LiCuS (Cmcm) / r²SCAN / mean electron effective mass: 0.22 m_e